DFT results

Task: estimate the a collision-limit estimate on r2SCAN-D4//PBE0-D3(BJ) result for the gas-phase reaction Mg(NHMe)2 → Mg(NHMe) + NHMe (remark: not checked against measurements).
Answer: log10 of an upper bound on the high-pressure rate constant in s⁻¹ (200 °C) -12.2, log10 of an upper bound on the high-pressure rate constant in s⁻¹ (300 °C) -6.8 and log10 of an upper bound on the high-pressure rate constant in s⁻¹ (400 °C) -3.0

Task: estimate the a collision-limit estimate on CCSD(T)//PBE0-D3(BJ) result for the gas-phase reaction AlH2(NHtBu) → AlH2 + NHtBu (remark: not checked against measurements).
Answer: log10 of an upper bound on the high-pressure rate constant in s⁻¹ (200 °C) -28.3, log10 of an upper bound on the high-pressure rate constant in s⁻¹ (300 °C) -20.0 and log10 of an upper bound on the high-pressure rate constant in s⁻¹ (400 °C) -14.2

Task: estimate the a collision-limit estimate on ωB97M(2)//PBE0-D3(BJ) result for the gas-phase reaction IrCp(CO)(py) → IrCp(CO) + pyridine (py: pyridine) (remark: not checked against measurements; a ground state's spin is unsure).
Answer: log10 of an upper bound on the high-pressure rate constant in s⁻¹ (200 °C) -2.1, log10 of an upper bound on the high-pressure rate constant in s⁻¹ (300 °C) 1.7 and log10 of an upper bound on the high-pressure rate constant in s⁻¹ (400 °C) 4.3

Task: estimate the a collision-limit estimate on r2SCAN-D4//PBE0-D3(BJ) result for the gas-phase reaction Ta(CF3)Cl4 → TaCl4 + CF3 (remark: not checked against measurements).
Answer: log10 of an upper bound on the high-pressure rate constant in s⁻¹ (200 °C) -2.5, log10 of an upper bound on the high-pressure rate constant in s⁻¹ (300 °C) 1.2 and log10 of an upper bound on the high-pressure rate constant in s⁻¹ (400 °C) 3.8

Q: What does a collision-limit estimate on ωB97M(2)//PBE0-D3(BJ) give for the gas-phase reaction Mo(NtBu)2H2 → Mo(NtBu)2H + H (remark: not checked against measurements)?
A: The log10 of an upper bound on the high-pressure rate constant in s⁻¹ (200 °C) is -16.6, the log10 of an upper bound on the high-pressure rate constant in s⁻¹ (300 °C) is -10.7 and the log10 of an upper bound on the high-pressure rate constant in s⁻¹ (400 °C) is -6.6.

Q: What does a collision-limit estimate on PBE0-D3(BJ) give for the gas-phase reaction B(vinyl)3 → B(vinyl)2 + vinyl (remark: not checked against measurements)?
A: The log10 of an upper bound on the high-pressure rate constant in s⁻¹ (200 °C) is -27.1, the log10 of an upper bound on the high-pressure rate constant in s⁻¹ (300 °C) is -18.8 and the log10 of an upper bound on the high-pressure rate constant in s⁻¹ (400 °C) is -13.0.

Q: What does a collision-limit estimate on PBE0-D3(BJ) give for the gas-phase reaction Zr(OEt)4 → Zr(OEt)3 + OEt (remark: not checked against measurements)?
A: The log10 of an upper bound on the high-pressure rate constant in s⁻¹ (200 °C) is -28.3, the log10 of an upper bound on the high-pressure rate constant in s⁻¹ (300 °C) is -19.5 and the log10 of an upper bound on the high-pressure rate constant in s⁻¹ (400 °C) is -13.4.

Task: estimate the a collision-limit estimate on PBE0-D3(BJ) result for the gas-phase reaction PCl2(OEt) → PCl2 + OEt (remark: not checked against measurements).
Answer: log10 of an upper bound on the high-pressure rate constant in s⁻¹ (200 °C) -17.9, log10 of an upper bound on the high-pressure rate constant in s⁻¹ (300 °C) -11.3 and log10 of an upper bound on the high-pressure rate constant in s⁻¹ (400 °C) -6.7

Task: estimate the a collision-limit estimate on CCSD(T)//PBE0-D3(BJ) result for the gas-phase reaction VCl3(SMe) → VCl3 + SMe (remark: not checked against measurements; the program warned about an electronic state).
Answer: log10 of an upper bound on the high-pressure rate constant in s⁻¹ (200 °C) -8.9, log10 of an upper bound on the high-pressure rate constant in s⁻¹ (300 °C) -4.2 and log10 of an upper bound on the high-pressure rate constant in s⁻¹ (400 °C) -0.8

Q: What does a collision-limit estimate on r2SCAN-D4//PBE0-D3(BJ) give for the gas-phase reaction BiCl2(NHtBu) → BiCl2 + NHtBu (remark: not checked against measurements)?
A: The log10 of an upper bound on the high-pressure rate constant in s⁻¹ (200 °C) is -2.7, the log10 of an upper bound on the high-pressure rate constant in s⁻¹ (300 °C) is 1.3 and the log10 of an upper bound on the high-pressure rate constant in s⁻¹ (400 °C) is 4.0.

Q: What does a collision-limit estimate on ωB97M(2)//PBE0-D3(BJ) give for the gas-phase reaction [CdCl2]2 → 2 CdCl2 (remark: not checked against measurements)?
A: The log10 of an upper bound on the high-pressure rate constant in s⁻¹ (200 °C) is 6.0, the log10 of an upper bound on the high-pressure rate constant in s⁻¹ (300 °C) is 7.8 and the log10 of an upper bound on the high-pressure rate constant in s⁻¹ (400 °C) is 9.1.

Task: estimate the a collision-limit estimate on r2SCAN-D4//PBE0-D3(BJ) result for the gas-phase reaction Zr(CF3)(OMe)3 → Zr(OMe)3 + CF3 (remark: not checked against measurements).
Answer: log10 of an upper bound on the high-pressure rate constant in s⁻¹ (200 °C) -12.3, log10 of an upper bound on the high-pressure rate constant in s⁻¹ (300 °C) -6.7 and log10 of an upper bound on the high-pressure rate constant in s⁻¹ (400 °C) -2.7

Q: What does a collision-limit estimate on r2SCAN-D4//PBE0-D3(BJ) give for the gas-phase reaction InH → In + H (remark: not checked against measurements; spin-orbit coupling is treated only roughly)?
A: The log10 of an upper bound on the high-pressure rate constant in s⁻¹ (200 °C) is -11.3, the log10 of an upper bound on the high-pressure rate constant in s⁻¹ (300 °C) is -6.7 and the log10 of an upper bound on the high-pressure rate constant in s⁻¹ (400 °C) is -3.5.

Task: estimate the a collision-limit estimate on ωB97M-V//PBE0-D3(BJ) result for the gas-phase reaction Sb(OtBu)3 → Sb(OtBu)2 + OtBu (remark: not checked against measurements).
Answer: log10 of an upper bound on the high-pressure rate constant in s⁻¹ (200 °C) -14.9, log10 of an upper bound on the high-pressure rate constant in s⁻¹ (300 °C) -8.7 and log10 of an upper bound on the high-pressure rate constant in s⁻¹ (400 °C) -4.3

Task: estimate the a collision-limit estimate on ωB97M(2)//PBE0-D3(BJ) result for the gas-phase reaction SnCl2(NMe2)2 → SnCl(NMe2)2 + Cl (remark: not checked against measurements).
Answer: log10 of an upper bound on the high-pressure rate constant in s⁻¹ (200 °C) -22.4, log10 of an upper bound on the high-pressure rate constant in s⁻¹ (300 °C) -15.4 and log10 of an upper bound on the high-pressure rate constant in s⁻¹ (400 °C) -10.4

Q: What does a collision-limit estimate on ωB97M-V//PBE0-D3(BJ) give for the gas-phase reaction Ge(NMe2)2 → Ge(NMe2) + NMe2 (remark: not checked against measurements)?
A: The log10 of an upper bound on the high-pressure rate constant in s⁻¹ (200 °C) is -11.5, the log10 of an upper bound on the high-pressure rate constant in s⁻¹ (300 °C) is -6.1 and the log10 of an upper bound on the high-pressure rate constant in s⁻¹ (400 °C) is -2.3.